Ba2TiS4 (space group #62), La_Ba center, on the 4c site with fractional coordinates (0.02, 0.25, 0.17) | r2SCAN+rVV10 with HSE06 band edges (remark: further charges may be stable) | zero phonon line (hole capture at charge 0): 2.48 eV | relaxation energy (hole capture at charge 0): 0.45 eV | mean phonon energy (hole capture at charge 0): 33 meV | lower bound on the Huang Rhys factor (hole capture at charge 0): 13.8 | classical barrier to nonradiative capture (hole capture at charge 0): 2.31 eV | emission peak if radiative (hole capture at charge 0): 2.03 eV
β-gallium oxide (space group #12), Cr_Ga center, on the 4i (0.34, 0, 0.19) site | HSE06 | transition level above valence band (+1/0): 1.22 eV | transition level below conduction band (+1/0): 2.99 eV
CoPd8 (space group I4/mmm), (110) surface, ending in 3 Pd over CoPd2 | r2SCAN | work function: 4.96 eV
quartz (silica) (space group #154), Al_Si-Ga_Si | HSE06 (remark: the host may rearrange around Al_Si–Ga_Si(+1)) | net spin moment (charge +1): 1 μB
MgHgS2(01-18) (space group #160), top layer MgS (out of MgHgS2), then MgHgS2, from the bulk band edges | r2SCAN | electron affinity: 5.03 eV
HgCdTeSe(10-11) (space group #160), top layer Te, then Cd and, on the other side, top layer Hg, then Se | r2SCAN+rVV10 | mean surface energy: 0.59 J/m² | mean tensile surface stress averaged over directions: 0.0 N/m
gallium fluoride(10-14) (space group #167), top layer F, then GaF, from the bulk band edges | r2SCAN | electron affinity: 6.26 eV
A-lanthanum oxide, Y_La-O_i | r2SCAN | metastable transition level above valence band (+2/+1): 0.45 eV | metastable transition level above valence band (+1/0): 0.06 eV | metastable transition level above valence band (0/-1): 1.97 eV | metastable transition level above valence band (-1/-2): 0.98 eV
TmAgSe2 (space group P212121), N on Se's site, site 4a at 0.23 0.98 0.53, in the growth that favours it most | r2SCAN with HSE06 band edges | formation energy with Fermi level at valence band top (charge 0): 2.94 eV | formation energy with Fermi level at valence band top (charge -1): 2.96 eV
CaLa2TiO6(111) (space group #14), top layer O, then O and 2 O | r2SCAN | outer atoms move out from slab middle (O): -0.47 Å
Ca4PNSe (space group Cmcm) | r2SCAN | energy above hull: 35 meV/atom | cohesive energy: 4.24 eV/atom | density: 2.96 g/cm³
Pr3NS3(101) (space group #62), top layer half a layer of S, then half a layer of S and Pr | r2SCAN | surface energy: 0.62 J/m2
zircon-type ZrSiO4, H_i center | HSE06 | transition level above valence band (+1/-1): 4.70 eV | transition level below conduction band (+1/-1): 1.75 eV
BiCuS2 (space group Pnma), Ni on Cu's site | r2SCAN+rVV10 with HSE06 band edges | transition level above valence band (+1/0): 0.63 eV | transition level below conduction band (+1/0): 0.67 eV | transition level above valence band (0/-1): 1.05 eV | transition level below conduction band (0/-1): 0.25 eV
La2RhN3 (space group Immm), (011) surface, ending in half a plane of N over Rh and, on the other side, ending in half a plane of N over La | r2SCAN | mean surface energy: 1.43 J/m² | mean tensile surface stress averaged over directions: 0.3 N/m
brownmillerite Sr2In2O5 (space group #46), Sm_Sr center | HSE06 (remark: 4f levels left out) | transition level above valence band (+1/0): 2.28 eV | transition level below conduction band (+1/0): 0.03 eV
hafnium triselenide (space group #11), P_Se center, crystallographic site 2e, x/a = 0.61, y/b = 0.25, z/c = 0.83 | DD-RSH-CAM | transition level above valence band (0/-1): 0.55 eV | transition level below conduction band (0/-1): 0.46 eV
sodium tetrasulfide (space group #122), N_S center, 16e site at (0.12, 0.65, 0.65), most favorable growth conditions for the defect | r2SCAN with HSE06 band edges | formation energy with Fermi level at valence band top (charge +1): 1.88 eV | formation energy with Fermi level at valence band top (charge 0): 2.68 eV | formation energy with Fermi level at valence band top (charge -1): 4.66 eV
La4Zr3O12 (space group P1), F on O's site, site 1a at 0.66 0.49 0.18 | HSE06 | transition level above valence band (+1/0): 4.63 eV | transition level below conduction band (+1/0): 0.84 eV | transition level above valence band (0/-1): 5.46 eV | transition level below conduction band (0/-1): 0.01 eV
YbNi (space group Pnma), (210) surface, ending in Ni over Yb | r2SCAN | work function: 3.31 eV
Sr(HSeO3)2 (space group P-1) | HSE06 | computed layer band gap: 5.57 eV
Cu2GeTe1.467Se1.533 (space group #44), configurationally random alloy | r2SCAN+rVV10 | volume: 23.7 Å³/atom
Fe2O(SO4)2(10-1) (space group #12), top layer O, then FeO2, from the bulk band edges | HSE06 | ionization energy: 8.71 eV
zirconium germanate (space group #88), F_O center | HSE06 | transition level above valence band (+1/-1): 4.66 eV | transition level below conduction band (+1/-1): 1.12 eV